Simulation summary

GeSi3 (I-42d) by r2SCAN meta-GGA -> formation energy 0.01 eV/atom
ordered Mg1.5Hg0.5Pd (#123) by r2SCAN meta-GGA -> formation energy -0.56 eV/atom
ClNbSe (#12) by r2SCAN+D4 -> formation energy -1.19 eV/atom
BBr6Cs2I (#15) by r2SCAN+rVV10 -> formation energy -1.12 eV/atom
calcium cobalt oxide CaCoO3 (#74) by r2SCAN meta-GGA -> formation energy -1.95 eV/atom
SrBi2Al2O7 (C2/m) by r2SCAN meta-GGA -> formation energy -2.44 eV/atom
lanthanum nickel antimonide LaNi5Sb3 (#62) by r2SCAN meta-GGA -> formation energy -0.42 eV/atom
InAlF4 (I4/mcm) by r2SCAN meta-GGA -> formation energy -3.17 eV/atom
Na3Br (P4/nmm) by r2SCAN+rVV10 -> formation energy -0.83 eV/atom
lithium mercury oxide Li2HgO2 (#139) by r2SCAN+D4 -> formation energy -1.39 eV/atom
lithium platinum antimonide Li3Pt2Sb2 (#166), spin-paired calculation by r2SCAN meta-GGA -> formation energy -0.71 eV/atom
Sb2I3Cl3 (R3) by r2SCAN+D4 -> formation energy -0.69 eV/atom